Computed values

Task: estimate the RPBE//rev-vdW-DF2 result for CH2C(C)C adsorbed on Ru(10-15) (remark: the same calculation in rev-vdW-DF2 missed its lab check).
Answer: formation energy (reference species: CH₄(g), H₂(g)) 5.34 eV